First-principles data

Mg2 S1 Te6 Zn5 in Cm, #8 by HSE06 => theoretical band gap 2.07 eV
Ru2NiCu5 in P3m1 by PET-OMat-S (machine-learned potential) => formation enthalpy 0.15 eV per atom
HgGaSbS in R3m by r²SCAN50 => theoretical band gap 2.42 eV
ordered BiOCl₀.₅Br₀.₅, 2D sheet, biaxial in-plane strain ε = +1% by r2SCAN => VBM depth below vacuum 7.68 eV